* Sr2RuZnO6 [I4/m]: r²SCAN density of states within about 0.2 eV of the Fermi energy 0.412 states/eV per atom, spin polarisation near the Fermi level 100 %, Voigt–Reuss–Hill shear modulus 44.68 GPa, isotropic Young's modulus in the Voigt–Reuss–Hill (VRH) scheme 121.9 GPa, c$_{11}$ 232.9 GPa, c$_{12}$ 82.56 GPa